Simulation summary

Crystal	Space group	Functional	Remark	Result
tetragonal Y₂MgSn₂	P4/mbm, no. 127	DFT (r2SCAN)	-	ħω_p 2.71 eV; Fermi-surface rms average of vF 4.97 ×10⁵ m/s; product of electrical resistivity ρ and carrier mean free path λ 34.7 ×10⁻¹⁶ Ω m²; lowest plasma frequency ωp 2.50 eV; maximum Drude plasma frequency 3.08 eV; product of resistivity and electron mean free path along the most favourable axis 26.3 ×10⁻¹⁶ Ω m²
monoclinic La₂PdZn₂	C2/m, no. 12	DFT (r2SCAN)	-	per-atom electron population of the occupied Zn(3d) states 9.9; band center ε_3d − EF of occupied Zn states -7.31 eV
tetragonal La₂PdAu₃Ge₄	P4̄m2, no. 115	DFT (r2SCAN)	-	lightness (L*) 78; a* value -1; b* 3; C* (CIELAB color) 3
rhombohedral CsAuAl₂Br₈	R3̄, no. 148	hybrid DFT (HSE06)	-	calculated lowest direct bandgap 3.46 eV; calculated energy gap including spin-orbit interaction 3.17 eV; calculated Eg^dir (with SOC) 3.30 eV
orthorhombic Ni₁₄PtSn	Amm2, no. 38	DFT (r2SCAN)	-	magnetization M 0.60 μB per atom
orthorhombic Sr₃Ni₂	Cmmm, no. 65	DFT (r2SCAN)	-	ħω_p 2.57 eV; Fermi-surface rms average of vF 3.72 ×10⁵ m/s; product of electrical resistivity ρ and carrier mean free path λ 30.2 ×10⁻¹⁶ Ω m²; lowest plasma frequency ωp 2.17 eV; maximum Drude plasma frequency 2.82 eV; product of resistivity and electron mean free path along the most favourable axis 23.5 ×10⁻¹⁶ Ω m²
trigonal Sb₃Te₂S	P3̄m1, no. 164	r2SCAN+rVV10	-	N(EF) 0.003 per eV per atom
monoclinic Ca₂PaP₃	C2/m, no. 12	DFT (r2SCAN)	-	electric field gradient (EFG) Vzz at protactinium nuclei 6.69 ×10²¹ V/m²; (Vxx − Vyy)/Vzz at the Pa site 0.22
hexagonal SrNiAl₉	P6₃/mmc, no. 194	DFT (r2SCAN)	metallic, and in good metals electrons carry most of the heat	Pugh's ratio B/G 1.71; speed of longitudinal sound waves 6.51 km s⁻¹; transverse elastic wave velocity vt 3.73 km s⁻¹; mean sound velocity vm 4.15 km s⁻¹; ΘD 471 K; amorphous limit of the lattice thermal conductivity 1.1 W/(m·K)
orthorhombic CrB	Cmcm, no. 63	DFT (r2SCAN)	-	unscreened Drude plasma frequency ħω_p 3.58 eV; first (lowest) plasmon energy 10.53 eV; plasmonic figure of merit −ε′/ε″ at 633 nm 0.21; solar absorptivity of the opaque material 39 %; T_vis of a 10 nm film 28 %; average interband dielectric loss factor ε″ over the 800–2500 nm band 55
trigonal BaAlRuO₆	P312, no. 149	DFT (r2SCAN)	-	rigidity modulus 36.9 GPa; E-modulus 97.7 GPa; Poisson's ratio 0.32; mass density 4.77 g/cm³; bulk modulus of elasticity 82.6 GPa; elastic anisotropy (universal index) 2.1
hexagonal MgCuSn	P6̄2m, no. 189	DFT (r2SCAN)	-	partial DOS of Cu 3d states at EF per eV and Cu atom 0.063; partial DOS of Sn 5s states at EF per eV and Sn atom 0.052; partial DOS of Sn 5p states at EF per eV and Sn atom 0.45
orthorhombic Tl₂CrSnF₆	Pmmn, no. 59	r2SCAN+U	-	average QTAIM atomic volume of Tl 31.4 Å^3; average QTAIM atomic volume of Cr 10.5 Å^3; average QTAIM atomic volume of Sn 23.4 Å^3; average QTAIM atomic volume of F 14.9 Å^3
monoclinic YAgS₂	P2/m, no. 10	DFT (r2SCAN)	-	calculated lowest direct bandgap 2.40 eV
monoclinic SmYBr₃	C2/m, no. 12	r2SCAN+rVV10	-	electron effective mass 1.80 m_0
YTe2S	Cmcm	hybrid DFT (HSE06)	-	calculated energy gap including spin-orbit interaction 0.00 eV